Calculated properties

Y₂O₃ [R3̄c, No. 167] / DFT (r2SCAN) / D_calc: 5.15 g/cm3 / formation energy with respect to competing phases: 50 meV atom⁻¹ / atomisation energy per atom: 7.17 eV per atom [measured: Y2O3 (Ia-3): density = 5.031 g/cm³ (theoretical density of full-dense solid); Y2O3 (cubic, Ia-3): cohesive energy = 7.2726 eV per atom (0 K)]
Si/Ge on Si(110) / HSE06 + spin-orbit coupling / conduction band offset ΔE_c (positive if lower in Si): 0.144 eV / valence band offset ΔE_v (positive if lower in Ge): -1.09 eV / calculated bandgap of Si: 1.12 eV / calculated bandgap of Ge: 0.173 eV [measured: the interface of Ge with Si (amorphous): conduction band offset = 0.5 eV (Si's edge is the higher, film, a-Si/a-Ge, from optical gaps and measured zero valence offset); the interface of Si with Ge: valence band offset = 0.228 eV (in size, 298 K, n-Ge on p-Si heterojunction, capacitance-voltage)]